With r2SCAN+D3(BJ), we obtain for C28H14O6 [P2_1/c, monoclinic] (P = 2 GPa) an orientationally averaged effective hole mass (harmonic average) of 2.152 m0.
Calculations on SrGeBr6 [R-3m] with DFT-PBEsol yield an orientationally averaged effective hole mass (harmonic average) of 2.127 m0, a C11 of 7.05 GPa, a C12 of 3.31 GPa, a C13 of 8.58 GPa and a C33 of 50.14 GPa.
Calculations on In2O7Si2 [P2_1/m, monoclinic] (at the lattice parameters of Y2Si2O7) with mBJ (remark: doubtful) yield an orientationally averaged effective hole mass (harmonic average) of 7.944 m0.
With DFT-r2SCAN, we obtain for RbKPb2P2 [P3m1] an orientationally averaged effective hole mass (harmonic average) of 0.488 m0.
With DFT-r2SCAN, we obtain for Sr5Bi2OTe [P4/mmm] (at 4.5 GPa) an orientationally averaged effective hole mass (harmonic average) of 0.201 m0.
Calculations on AsInSSe2 [P3m1, trigonal] with r2SCAN+rVV10 (remark: doubtful) yield an orientationally averaged effective hole mass (harmonic average) of 0.561 m0.
With GLLB-SC, we obtain for ClCsO2 [Cmcm, orthorhombic] (+3% biaxial (100) strain at constant perpendicular cell length) (remark: doubtful: the differences between the cells may be largely numerical noise or rounding) an orientationally averaged effective hole mass (harmonic average) of 2.907 m0.
With r2SCAN+D3(BJ), we obtain for C2H6Br5SeTa [Cmc2_1, orthorhombic] an orientationally averaged effective hole mass (harmonic average) of 2.361 m0.